DFT results

crystal & symmetry & case & method & remark & result \\
\hline
K2NaI3 & Immm & (100) surface, 7.2 Å film & SCAN+rVV10 & - & ionisation energy 5.46 eV \\
ZrNbMn$_4$ & F$\bar{4}$3m & - & DFT (PBEsol) & - & cell parameter a 6.837 angstrom \\
V$_2$CrB$_6$ (10$\bar{1}$0) & P6/mmm & slab thickness = 13.3 Å & PBEsol+DMFT & - & maximum dynamically screened moment of a d shell in the paramagnetic state 0.828 μB; largest instantaneous d-shell magnetic moment 2.044 μB; quasiparticle mass renormalisation 1.447 \\
TiV$_2$C$_2$ & Immm & - & HSE06 hybrid DFT & - & density of states within about 0.4 eV of the Fermi energy 0.295 states/eV per atom \\
ordered Sc$_3$In$_{0.5}$Ga$_{0.5}$ & P4/mmm & Si$_{\mathrm{Ga}}$, 1-in-4 replacement & DFT (PBEsol) & - & energy of substitution -0.31 eV \\
NpOSe (1 0 0) & P4/nmm & slab thickness = 5.7 Å & r2SCAN meta-GGA & - & maximum atom-resolved spin moment 3.212 μB \\
LaCu$_6$Si$_2$ & P4/mmm & V$_{\mathrm{Si}}^{×}$, 36-atom host supercell & HSE06 hybrid DFT & - & density of states within about 0.4 eV of the Fermi energy 0.298 states/eV per atom \\
ordered GaP$_{0.8}$Sb$_{0.2}$ & I$\bar{4}$ & - & r²SCAN+D3(BJ) & doubtful: it includes the strain energy of another functional's geometry & ΔE$_f$ -0.43 eV per atom \\
Mg3Ir3ZnGa2 & P-62m & Pt substituting for Ir, 1 in 9 & DFT (PBEsol) & - & energy of substitution -0.60 eV \\
SrRh$_6$SiAs$_3$ & P$\bar{6}$m2 & V$_{\mathrm{Rh}}^{×}$ (12-fold site), 33 atoms per supercell, pure elements as reference & r2SCAN meta-GGA & - & defect formation energy 1.47 eV \\
Ir$_2$Rh (0 0 1) & I4/mmm & slab thickness = 11.4 Å & MS0 & - & work function φ 5.73 eV \\
MgZr$_2$Ir$_3$ & P4/mmm & Ni$_{\mathrm{Ir}}$ (next to 6 Ir, 4 Mg and 4 Zr), 1-in-12 replacement & optB88-vdW & doubtful: it includes the strain energy of another functional's geometry & energy of substitution 0.93 eV \\